DFT results

Al2BeC2 (P-3m1, trigonal) by PET-OMat-S (machine-learned potential) => atomic volume 10.0 Å^3/atom
LaYNb2O8 (C2) by DFT (PBEsol) => conduction-band effective mass 1.25 m_0